optB88-vdW gives a titanium atom occupying an indium lattice site (TiIn) in hexagonal yttrium indium oxide [P6₃cm, no. 185] (1 out of 6) (remark: doubtful: it includes the strain energy of another functional's geometry) a ΔE_sub of -3.58 eV.
AM05 gives MnNi₂Zn [P4/mmm, no. 123] an electronic density of states near the Fermi level (within about 0.4 eV) of 0.503 states/eV per atom, a spin polarization near the Fermi level of -11.81 % and a max. atomic spin moment ms of 3.449 μB.
r²SCAN predicts that a niobium atom occupying a scandium lattice site (NbSc) (8-fold site) in Sc₃Zn₂In [P4/mmm, no. 123] (1 out of 12) has a ΔE_sub of 1.06 eV.
PBEsol+U gives the (010) surface of SnTiO3 [P21/m] (3.7 Å film) (remark: doubtful: it includes the strain energy of another functional's geometry) a surface energy of 0.52 J m⁻².